At the DFT-r2SCAN level, orthorhombic cadmium metatantalate (space group Cmc2₁) shows a signed distance to the hull of all other phases (positive above) of 21 meV per atom.

At the r2SCAN+rVV10 level, orthorhombic Ba₄CdZnP₄ (space group I222) shows a total magnetic moment per atom of 0.00 μ_B/atom.